Calculated properties

Task: estimate the r2SCAN meta-GGA result for the (001) face of orthorhombic Co5MoTi6 (space group Immm) (6.3 Å slab) (remark: doubtful).
Answer: specific surface energy 2.4 J m⁻²

Q: What does r2SCAN meta-GGA give for the (100) face of tetragonal Ga3MgCa (space group I-4m2) (6.3 Å slab) (remark: doubtful: the cells may differ in a second way, such as a distortion that only some of them made, so their differences needn't come from the stated change)?
A: The density of electronic states g(E) within roughly 0.2 eV on either side of the Fermi level is 0.660 states/eV per atom.

Q: What does r2SCAN meta-GGA give for Mg substituting for Sc in cubic Laves phase Ni2Sc (1 of 8 replaced)?
A: The ΔE_sub is 0.6 eV.

Q: What does PBEsol+DMFT give for CrCo4 (space group I4/m)?
A: The largest lasting magnetic moment of any d shell in the paramagnetic regime is 0.409 μ_B, the largest equal-time local magnetic moment of any d shell is 2.097 μ_B and the quasiparticle mass renormalization is 1.697.

Task: estimate the DFT (PBEsol) result for the (010) face of orthorhombic W2VSi6 (space group Immm) (3.9 Å slab).
Answer: average nearest-neighbor distance 2.487 angstrom, film thickness (nucleus to nucleus) 2.507 angstrom and shortest interatomic distance 2.425 angstrom

Q: What does DFT (PBEsol) give for the (010) face of monoclinic Al2Ge2O7 (space group P21/c) (4.8 Å slab)?
A: The E_vac − E_CBM is 4.6 eV.

Q: What does r²SCAN+SOC give for orthorhombic Pd2BaPSb (space group Fmmm)?
A: The density of electronic states g(E) within roughly 0.4 eV on either side of the Fermi level is 0.410 states/eV per atom.

Q: What does SevenNet-l3i5 (machine-learned potential) give for the (100) face of monoclinic NbTa6 (space group C2/m) (10.3 Å slab)?
A: The specific surface energy is 2.3 J m⁻².

Q: What does r²SCAN+D3(BJ)-ATM give for the (100) face of tetragonal Ga2BaGe2 (space group I4/mmm) (8.9 Å slab)?
A: The density of electronic states g(E) within roughly 0.2 eV on either side of the Fermi level is 0.366 states/eV per atom.

Task: estimate the HSE06 hybrid DFT result for a neutral O vacancy defect (next to 1 Si) in rhombohedral ordered CdSn0.5Si0.5O3 (space group R3) (40-atom supercell).
Answer: calculated widest band gap in the vicinity of the Fermi level 2.226 eV and calculated occupied-unoccupied gap 2.226 eV

Q: What does HSE06 hybrid DFT give for the (010) face of orthorhombic InNi2Te (space group Pbcm) (10.2 Å slab)?
A: The density of electronic states g(E) within roughly 0.2 eV on either side of the Fermi level is 0.473 states/eV per atom.

Q: What does r²SCAN+rVV10 give for β-OsP4 (space group P-1)?
A: The median optical transition energy is 4.604 eV.

Task: estimate the r2SCAN meta-GGA result for a neutral Ni vacancy in CaNi4Al8 (space group C2/m) (26-atom cell).
Answer: average outward movement of the atoms coordinating the defect site 0.006 angstrom and largest displacement of a host atom 0.059 angstrom

Task: estimate the DFT (PBEsol) result for a (110) film of YAuCuIn (about 10 Å thick, with Pt for the outermost Au).
Answer: vacuum work function 3.7 eV

Task: estimate the r2SCAN meta-GGA result for Pt substituting for Ir in monoclinic Bi2IrSc4 (space group C2/c) (1 of 4 replaced).
Answer: ΔE_sub -0.5 eV

Q: What does r²SCAN+D3(BJ)-ATM give for the (11-20) face of rhombohedral BiLaCa2O6 (space group R-3) (9.0 Å slab)?
A: The E_vac − E_CBM is 3.7 eV.